{"compound": "gas-phase ligand metathesis of bis(cyclopentadienyl)dihydridotungsten with TiCl₄ giving chlorobis(cyclopentadienyl)hydridotungsten and TiHCl₃", "method": "transition-state theory with Eckart tunneling on ωB97M-V//ωB97X-D3(BJ)", "remark": "not checked against measurements", "log10(k∞/k_coll) at 100 °C": -18.0, "log10(k∞/k_coll) at 200 °C": -15.5, "log10(k∞/k_coll) at 300 °C": -13.8, "log10(k∞/k_coll) at 400 °C": -12.7}
{"compound": "homogeneous gas reaction CrO₂Cl₂ + SiH₃ → CrO₂Cl + SiH₃Cl (abstraction route)", "method": "transition-state theory with Eckart tunneling on ωB97M-V//ωB97X-D3(BJ)", "remark": "not checked against measurements; overstated, as the saddle lies below the reactants", "log10(k∞/k_coll) at 100 °C": -2.9, "log10(k∞/k_coll) at 200 °C": -3.0, "log10(k∞/k_coll) at 300 °C": -3.1, "log10(k∞/k_coll) at 400 °C": -3.1}
{"compound": "homogeneous gas-phase protolytic reaction between ReCl₅ and CH₃OH producing Re(CH₃O)Cl₄ and HCl", "method": "transition-state theory with Eckart tunneling on ωB97M-V//ωB97X-D3(BJ)", "remark": "this method missed its lab check on rates; strong spin-orbit coupling is left out", "log10(k∞/k_coll) at 100 °C": -5.0, "log10(k∞/k_coll) at 200 °C": -5.0, "log10(k∞/k_coll) at 300 °C": -4.9, "log10(k∞/k_coll) at 400 °C": -4.9}
{"compound": "TaH₂Br₃ + SiH₄ → TaH₃Br₂ + SiH₃Br (gas-phase ligand exchange)", "method": "transition-state theory with Eckart tunneling on ωB97M-V//ωB97X-D3(BJ)", "remark": "not checked against measurements", "log10(k∞/k_coll) at 100 °C": -15.2, "log10(k∞/k_coll) at 200 °C": -12.9, "log10(k∞/k_coll) at 300 °C": -11.3, "log10(k∞/k_coll) at 400 °C": -10.2}
{"compound": "MoOCl₃ + SiH₂Cl₂ → Mo(SiH₂ClO)Cl₄ (addition, gas phase)", "method": "transition-state theory with Eckart tunneling on ωB97M-V//ωB97X-D3(BJ)", "remark": "not checked against measurements; may be far slower at low pressure", "log10(k∞/k_coll) at 100 °C": -14.9, "log10(k∞/k_coll) at 200 °C": -13.1, "log10(k∞/k_coll) at 300 °C": -11.9, "log10(k∞/k_coll) at 400 °C": -11.1}
{"compound": "gas-phase CH₃OH activation by Rh(CH₂CHCH₂)(CO)₂ through oxidative addition to yield RhH(CH₂CHCH₂)(CH₃O)(CO)₂", "method": "transition-state theory with Eckart tunneling on ωB97M-V//ωB97X-D3(BJ)", "remark": "this method missed its lab check on rates; may be far slower at low pressure", "log10(k∞/k_coll) at 100 °C": -29.0, "log10(k∞/k_coll) at 200 °C": -24.1, "log10(k∞/k_coll) at 300 °C": -20.8, "log10(k∞/k_coll) at 400 °C": -18.5}
{"compound": "ligand exchange Mo(N(CH₃)₂)4(g) + SiH₂I₂(g) → Mo(N(CH₃)₂)3I(g) + SiH₂IN(CH₃)₂(g)", "method": "transition-state theory with Eckart tunneling on ωB97M-V//ωB97X-D3(BJ)", "remark": "not checked against measurements; part of the path wasn't followed, so the barrier may be higher; one step's saddle wasn't found in DFT; overstated, as the saddle lies below the reactants", "log10(k∞/k_coll) at 100 °C": -9.7, "log10(k∞/k_coll) at 200 °C": -9.3, "log10(k∞/k_coll) at 300 °C": -9.0, "log10(k∞/k_coll) at 400 °C": -8.7}
{"compound": "homogeneous gas-phase protolytic reaction between Al(CH₃)(OH)Cl and H₂O producing Al(OH)₂Cl and CH₄", "method": "transition-state theory with Eckart tunneling on ωB97M-V//ωB97X-D3(BJ)", "remark": "this method missed its lab check on rates", "log10(k∞/k_coll) at 100 °C": -4.3, "log10(k∞/k_coll) at 200 °C": -4.3, "log10(k∞/k_coll) at 300 °C": -4.3, "log10(k∞/k_coll) at 400 °C": -4.3}
{"compound": "homogeneous gas-phase protolytic reaction between HfCl₃I and HI producing HfCl₂I₂ and HCl", "method": "transition-state theory with Eckart tunneling on ωB97M-V//ωB97X-D3(BJ)", "remark": "this method missed its lab check on rates", "log10(k∞/k_coll) at 100 °C": -10.0, "log10(k∞/k_coll) at 200 °C": -8.6, "log10(k∞/k_coll) at 300 °C": -7.7, "log10(k∞/k_coll) at 400 °C": -7.1}
{"compound": "the gas-phase protolysis W(OH)F5 + H2O → W(OH)2F4 + HF", "method": "transition-state theory with Eckart tunneling on ωB97M-V//ωB97X-D3(BJ)", "remark": "this method missed its lab check on rates", "log10(k∞/k_coll) at 100 °C": -14.6, "log10(k∞/k_coll) at 200 °C": -12.7, "log10(k∞/k_coll) at 300 °C": -11.5, "log10(k∞/k_coll) at 400 °C": -10.6}
{"compound": "RhH(CO)₄ + In(CH₃)₃ → Rh(CH₃)(CO)₄ + InH(CH₃)₂ (gas-phase ligand exchange)", "method": "transition-state theory with Eckart tunneling on ωB97M-V//ωB97X-D3(BJ)", "remark": "not checked against measurements; a far lower saddle may exist", "log10(k∞/k_coll) at 100 °C": -29.9, "log10(k∞/k_coll) at 200 °C": -24.9, "log10(k∞/k_coll) at 300 °C": -21.6, "log10(k∞/k_coll) at 400 °C": -19.2}
{"compound": "gas-phase ligand transfer Pt(CH₃)₂(1,5-cod) + SiH₂Cl₂ → PtH(CH₃)(1,5-cod) + SiHCl₂CH₃", "system": "cod: 1,5-cyclooctadiene", "method": "transition-state theory with Eckart tunneling on ωB97M-V//ωB97X-D3(BJ)", "remark": "not checked against measurements; part of the path wasn't followed, so the barrier may be higher", "log10(k∞/k_coll) at 100 °C": -13.3, "log10(k∞/k_coll) at 200 °C": -11.9, "log10(k∞/k_coll) at 300 °C": -11.0, "log10(k∞/k_coll) at 400 °C": -10.4}
{"compound": "gas-phase protolysis Ru(MeCp)2 + HCl → Ru(MeCp)Cl + MeCpH", "system": "MeCpH: 1-methylcyclopentadiene", "method": "transition-state theory with Eckart tunneling on ωB97M-V//ωB97X-D3(BJ)", "remark": "this method missed its lab check on rates", "log10(k∞/k_coll) at 100 °C": -23.8, "log10(k∞/k_coll) at 200 °C": -19.5, "log10(k∞/k_coll) at 300 °C": -16.7, "log10(k∞/k_coll) at 400 °C": -14.8}
{"compound": "gas-phase N₂H₄ activation by Rh(CH₂CHCH₂)(CO) through oxidative addition to yield Rh(CH₂CHCH₂)(NH₂)₂(CO)", "method": "transition-state theory with Eckart tunneling on ωB97M-V//ωB97X-D3(BJ)", "remark": "this method missed its lab check on rates; spin-contaminated; may be far slower at low pressure", "log10(k∞/k_coll) at 100 °C": -16.1, "log10(k∞/k_coll) at 200 °C": -13.9, "log10(k∞/k_coll) at 300 °C": -12.4, "log10(k∞/k_coll) at 400 °C": -11.2}
{"compound": "gas-phase abstraction Co(EtCp)2 + OH → Co(cyclo[C(CHCH3)CHCHCHCH])(EtCp) + H2O", "method": "transition-state theory with Eckart tunneling on ωB97M-V//ωB97X-D3(BJ)", "remark": "not checked against measurements; overstated, as the saddle lies below the reactants", "log10(k∞/k_coll) at 100 °C": -0.1, "log10(k∞/k_coll) at 200 °C": -0.6, "log10(k∞/k_coll) at 300 °C": -1.1, "log10(k∞/k_coll) at 400 °C": -1.5}
{"compound": "the gas-phase oxidative addition Mo(CH2CHCHCH2)2 + NH3 → MoH(CH2CHCHCH2)2(NH2)", "method": "transition-state theory with Eckart tunneling on ωB97M-V//ωB97X-D3(BJ)", "remark": "this method missed its lab check on rates; needs a change of spin, so may be far slower; another path, which needs no crossing of spins, may set the rate; may be far slower at low pressure", "log₁₀ reaction probability per collision (100 °C, singlet surface, high-pressure limit)": -8.7, "log₁₀ reaction probability per collision (200 °C, singlet surface, high-pressure limit)": -8.2, "log₁₀ reaction probability per collision (300 °C, singlet surface, high-pressure limit)": -7.8, "log₁₀ reaction probability per collision (400 °C, singlet surface, high-pressure limit)": -7.5}